Computed values

Compound  Space group  System  Functional  Remark  ¹⁴N Fermi contact hyperfine constant [MHz]  ¹⁴N anisotropic hyperfine constant b (A∥ = a + 2b) [MHz]
beta-Si3N4  P63/m  Fe on Si's site, charge -2, spin 2, about Cs symmetry, nucleus: N with 2 Si at 1.65 Å and 1 Fe at 1.95 Å, 1.95 Å from the atom with the most spin  r2SCAN on HSE06 geometries  in a test radical the isotropic part was over 25% off the all-electron value  3.87  0.68